Simulation summary

Compound  Symmetry  Case  experiment  Method  Remark  Result
NiPtHf₂Si₂(112̄0) surface  R3m  4.2 Å thick film  -  HSE12s  -  EA 3.54 eV
GaMgBa  P4/nmm  -  -  optPBE-vdW  -  D(E) averaged from about 0.4 eV below to about 0.4 eV above E_F 0.774 states/eV per atom
PtCa₂As₂(001) surface  C2/m  9.6 Å thick film  -  DFT-r2SCAN  -  mean NN distance 2.714 angstrom; film thickness (nucleus to nucleus) 7.908 angstrom; shortest interatomic distance 2.509 angstrom
Ag₄Pt₄ScY₃  Cm  -  -  BEEF-vdW  -  computed VBM–CBM gap 0.00 eV
VMoTa₂S₈  Pmm2  Cl_S defect (next to 2 Ta and 1 V), 12.5% Cl doping  -  v2-sregTM  -  D(E) averaged from about 0.4 eV below to about 0.4 eV above E_F 0.424 states/eV per atom; degree of spin polarisation around E_F -7.01 %; total spin moment m_s of the cell 0.744 μ_B; maximum spin magnetic moment on a single atom 0.660 μ_B
tetragonal potassium borohydride  -  -  KBH4 (Fm-3m): formation enthalpy = -227.4 kJ/mol (298 K)  DFT-PBEsol  -  formation enthalpy -0.40 eV/atom
GaPt₂YSi(100) surface  P4/nmm  4.1 Å thick film  -  DFT-PBEsol  -  D(E) averaged from about 0.2 eV below to about 0.2 eV above E_F 0.540 states/eV per atom
GaLa₆Sb₂(101̄0) surface  P6̄2m  7.4 Å thick film  -  DFT-r2SCAN  -  surface energy γ 0.87 J m-2
AuCuSi  F-43m  neutral Au vacancy, 24-atom cell, from the pure elements  -  vdW-DF2  doubtful: it includes the strain energy of another functional's geometry  ΔE_f -1.55 eV
AgAu₉Mn₂  P4/mmm  Hᵢ⁰ defect, relative to the pure elements, supercell of 24 atoms  -  MACE-MPA-0 (machine-learned potential)  not the ground state  ΔE_f 0.76 eV
CaAg2GeS2Se2  C2  -  -  DFT-r2SCAN  -  mean atomic volume 23.6 Å^3/atom
AlIn₆P₆As  R3m  -  -  DFT-r2SCAN  -  a-axis lattice constant 4.152 angstrom; length of lattice vector c 71.30 angstrom
Hf₂MgC(112̄0) surface  R3̄m  4.9 Å thick film  -  DFT-PBEsol  -  computed VBM–CBM gap 0.00 eV
CaSrN₄  C2  -  -  M11-L  -  D(E) averaged from about 0.4 eV below to about 0.4 eV above E_F 0.488 states/eV per atom
AuLaGe  -  thin (112̄0)-oriented layer, ≈9-Å-thick layer with the outermost Au substituted by Cu, indices in the ordered crystal's lattice basis  -  DFT-HSE06  -  computed VBM–CBM gap 0.00 eV
Al₃Sc₂YN₆  P3̄m1  P_N defect (next to 6 Al), 1-in-24 replacement  -  DFT (LDA)  doubtful: it includes the strain energy of another functional's geometry  energy of substitution 4.20 eV
CoRu₃Mo₂  Cm  -  -  DFT-r2SCAN  -  mean atomic volume 13.8 Å^3/atom
CrTa₃(110) surface  P4/mmm  6.7 Å thick film  -  HISS+SOC  -  computed VBM–CBM gap 0.00 eV
Ga₄CaO₇  C2/c  -  -  DD-r2SCANH  -  computed width of the largest electronic gap close to E_F 6.187 eV; computed energy of the lowest unoccupied state relative to the highest occupied state 6.187 eV
ZnCuMg₆(100) surface  I4/mmm  8.8 Å thick film  -  DFT-PBEsol  doubtful  D(E) averaged from about 0.2 eV below to about 0.2 eV above E_F 0.428 states/eV per atom
Al₃Ru  P4₂/mnm  -  -  TM  -  mean atomic volume 17.1 Å^3/atom
AlFeGe  I4mm  Al_Fe⁰ defect, 27 atoms/cell  -  DFT-r2SCAN  -  average nearest-neighbor outward relaxation at the defect site 0.059 angstrom; maximum displacement of a host atom from its unrelaxed position 0.101 angstrom
Al5P3As2  C2  (100) surface, 8.8 Å film  -  DFT-PBEsol  -  surface energy γ 1.42 J m-2
Sc2RhZn  Fm-3m  (110) surface, 4.6 Å film  -  WC  -  D(E) averaged from about 0.2 eV below to about 0.2 eV above E_F 1.084 states/eV per atom